formula	space group	case	functional	remark	result
CsNa2H2F	Immm	-	PBEsol+D3	-	calculated smallest direct gap 2.870 eV
Ga4N3P	Pmn21	neutral N-site vacancy (site 2 of 2), 32-atom cell	N12	doubtful	net spin moment of the cell 0.302 μB; largest spin moment on one atom 0.031 μB